Calculated properties

TM predicts that monoclinic NaIn2GaI4 [P2/m, #10] has an electron effective mass m* of 0.27 m0. HSE06+D3 predicts that cubic H [Pa-3, #205] (under 2 GPa) (remark: doubtful: two programs disagree under rVV10) has a volume per atom of 7 Å³ per atom. HSE predicts that monoclinic Ag2CdGeSe3Te [Cm, #8] (+0.8% isotropic strain within the (010) plane) has a volume per atom of 28 Å³ per atom. GGA-PBEsol gives trigonal SrLaAg2Ga2 [P-3m1, #164] (+2.4% axial strain along [11-20] at fixed cross-section) (remark: doubtful: it relaxed to a cell whose proportions differ from the given one's by over 8%) a calculated band-gap energy of 0.0 eV.